Mn3Co2As5 (space group R-3m)
functional: r²SCAN
total magnetic moment per atom: 1.25 Bohr magnetons per atom

Nb4Pd7Mo8Se8S16 (space group R3m)
functional: r²SCAN
volume: 18.6 Å^3/atom